- gas-phase dissociation Sb(tBu)Cl2⁺ → Sb(tBu)Cl⁺ + Cl: ωB97M-V//ωB97X-D3(BJ) (remark: not checked against measurements) 0 K dissociation energy 2.67 eV
- the gas-phase dissociation NbCl4(OtBu)⁺ → NbCl3(OtBu)⁺ + Cl: ωB97M-V//ωB97X-D3(BJ) (remark: not checked against measurements; the ion is at best metastable) 0 K dissociation energy 0.52 eV
- the gas-phase dissociation MoCl2(NCMe)⁻ → MoCl(NCMe)⁻ (rearranged) + Cl, NCMe: acetonitrile: ωB97M-V//ωB97X-D3(BJ) (remark: not checked against measurements; a ground state's spin is unsure; the ion may have a lower form) 0 K dissociation energy 4.49 eV
- the gas-phase dissociation Mg(OH)(dmap)⁺ (rearranged) → Mg(dmap)⁺ + OH, dmap: 1-dimethylamino-2-propoxo: ωB97M-V//ωB97X-D3(BJ) (remark: not checked against measurements) 0 K dissociation energy 2.69 eV
- gas-phase dissociation BMe2(Me-amd)⁺ → BMe(Me-amd)⁺ + CH3, Me-amd: N,N'-dimethylacetamidinato: ωB97M-V//ωB97X-D3(BJ) (remark: not checked against measurements) 0 K dissociation energy 0.77 eV
- gas-phase dissociation ScEt2(OH)⁻ (rearranged) → ScEt2 + OH⁻: ωB97M-V//ωB97X-D3(BJ) (remark: not checked against measurements) 0 K dissociation energy 4.22 eV
- the gas-phase dissociation Cu(dmae)2⁻ (rearranged) → Cu(dmae)⁻ + dmae, dmae: 2-dimethylaminoethoxo: ωB97M-V//ωB97X-D3(BJ) (remark: not checked against measurements) 0 K dissociation energy 4.21 eV
- gas-phase dissociation Mg(SiMe3)Cl⁻ → MgCl⁻ + SiMe3: ωB97M-V//ωB97X-D3(BJ) (remark: not checked against measurements) 0 K dissociation energy 1.44 eV
- loss of neutral MgCl from MgCl(NiPr2)⁺ in the gas phase, leaving rearranged NiPr2⁺: ωB97M-V//ωB97X-D3(BJ) (remark: not checked against measurements) 0 K dissociation energy 0.42 eV
- the gas-phase dissociation BH2(NiPr2)⁺ → BH(NiPr2)⁺ + H: ωB97M-V//ωB97X-D3(BJ) (remark: not checked against measurements) 0 K dissociation energy 1.62 eV
- gas-phase dissociation SeMe(tBu)⁺ → SeMe⁺ + tBu: ωB97M-V//ωB97X-D3(BJ) (remark: not checked against measurements) 0 K dissociation energy 3.35 eV
- the gas-phase dissociation LaCl2(OSiMe3)⁺ → LaCl2⁺ + OSiMe3: ωB97M-V//ωB97X-D3(BJ) (remark: not checked against measurements) 0 K dissociation energy 2.70 eV
- the gas-phase dissociation NbF5(NMe3)⁻ → NbF4(NMe3) + F⁻: ωB97M-V//ωB97X-D3(BJ) (remark: not checked against measurements) 0 K dissociation energy 3.43 eV